{"formula": "monoclinic Ga2SeS", "sg": "Cm, no. 8", "xc": "r2SCAN+D3(BJ)", "mean atomic volume [Å³/atom]": 23}
{"formula": "tetragonal NbMo5Ir2", "sg": "P-4m2, no. 115", "xc": "SevenNet-l3i5 (machine-learned potential)", "remark": "without LO-TO splitting", "maximum zone-center phonon frequency (no LO-TO splitting) [cm^-1]": 245}
{"formula": "A15 Zr3Au", "xc": "LAK", "E_f [eV/atom]": -0.3}
{"formula": "TiAl2", "sg": "I41/amd", "case": "+3% biaxial strain in the (001) plane, other dimensions held", "xc": "r²SCAN", "mean nearest-neighbor separation [Å]": 2.764, "shortest Ti–neighbor distance in the first coordination shell [Å]": 2.769, "distance from titanium to the furthest atom in its first coordination sphere [Å]": 3.052}